First-principles data

With r²SCAN on r²SCAN+rVV10 geometries, we obtain for a surface Si atom (bonded to H, 4 Ni and Si; 0.1 Å above the adsorbate-free surface's top heavy atom; one of 2 alike) beside reacted AlH3(NMe3) (split into C3H11AlN (on Ni and Si) and H (on Si)) on clean NiSi(010) slab (Miller indices referred to the Pnma cell with b shortest) (coverage 0.89 per nm²) (remark: the thin slab distorts; the surface is metastable, as it has a lower form; other products may be lower) a Bader charge of Si (ground state) of 0.91 e, a Bader charge of Si (with the core hole, counting its charge) of -0.01 e and a range of the initial-state Si 2p3/2 shifts over the like atoms (highest less lowest) of 0.24 eV.
Calculations on polar orthorhombic (space group No. 29) ZrO$_{2}$ co-substituted with La (6.25% of cation sites) and Ti (3.12% of cation sites) plus compensating O-site vacancies (1.56% of O sites) (stress-free, one quasi-random Zr29La2TiO63 cell, uniform polarization reversal with oxygen crossing the cation planes, through Pbcm) with r²SCAN+rVV10 yield a volume per cation site (at the transition state) of 33.62 Å³ and a theoretical band gap (at the transition state) of 3.47 eV.
With r²SCAN + transition-state theory, we obtain for oxygen vacancy in 3:1:2 amorphous In-Ga-Zn oxide (In:Ga:Zn cation ratio) (168-atom sample no. 1) (remark: a learned potential made the glass; not checked against measurements; corrected for the glass's own relaxation) an activation energy of the defect's diffusivity (charge +2, 100 to 400 °C) of 1.49 eV and a log10 of the diffusivity's Arrhenius prefactor in cm²/s (charge +2, 100 to 400 °C) of -0.6.
With ωB97M-V//ωB97X-D3(BJ), we obtain for gaseous F2 (name: fluorine) a vertical ionization energy of 15.73 eV and an adiabatic ionization energy of 15.50 eV.
With r²SCAN with spin–orbit coupling + Boltzmann transport, we obtain for L10 PdCd (remark: the same calculation in r2SCAN missed its lab check) an electron mean free path at 295 K, as ρλ over the phonon-limited resistivity (along a) of 33.4 nm, an electron mean free path at 295 K, as ρλ over the phonon-limited resistivity (along c) of 37.7 nm, a current-weighted electron mean free path at 295 K (along a) of 36.5 nm and a current-weighted electron mean free path at 295 K (along c) of 39.0 nm.
With LAK on r²SCAN geometries, we obtain for an O atom (bonded to 1 In and 2 Ga; 3.85 Å from the defect) at interstitial H (charge +1; as a hydroxyl; nearest metals Ga at 2.2 Å, Ga at 2.5 Å, Ga at 2.7 Å, In at 2.8 Å and Ga at 3.3 Å) in amorphous In-Ga-Zn oxide (In:Ga:Zn = 2:2:1) (remark: such values missed their lab check; a learned potential made the glass) a quadrupole coupling C_Q of ¹⁷O of 4.96 MHz.
With HSE06 on r²SCAN+rVV10 geometries, we obtain for barium-doped Hf$_{0.5}$Zr$_{0.5}$O$_{2}$ in the polar Pca2_1 phase, Ba on 3.12% of cation sites with compensating V_O on 1.56% of O sites (stress-free, one quasi-random Zr16Hf15BaO63 cell, lowest unconstrained path found for polarization reversal in 32 formula units) (remark: not checked against measurements) a switching barrier of 62.1 meV per formula unit.
Calculations on the reaction Cl* + H* → HCl(g) (recombinative desorption) at neighbouring atoms of two dimers in one row (Si-Cl and Si-H) on Si$_{0.75}$Ge$_{0.25}$(001)-2×1 with co-adsorbed H on surrounding sites (2.41 nm² cell) with transition-state theory on RPBE//r²SCAN+rVV10 (remark: r2SCAN+rVV10 missed its lab check on barriers; a lower path may exist; one random arrangement of the alloy; the saddle may be that of another motion) yield a log10 of the rate constant of crossing the barrier in s⁻¹ (400 °C) of -7.0, a log10 of the rate constant of crossing the barrier in s⁻¹ (600 °C) of -2.0, a log10 of the rate constant of crossing the barrier in s⁻¹ (800 °C) of 1.1 and a log10 of the rate constant of crossing the barrier in s⁻¹ (1000 °C) of 3.3.